With MACE-MPA-0 (machine-learned potential), we obtain for Ti6Nb3FeRu2 (Cmmm) (-4.5% uniaxial strain along [100], other dimensions held) an energy difference ΔE with respect to the unstrained lattice of 22.65 meV atom⁻¹ and an axial stress under uniaxial loading (tensile positive) of -10.62 GPa.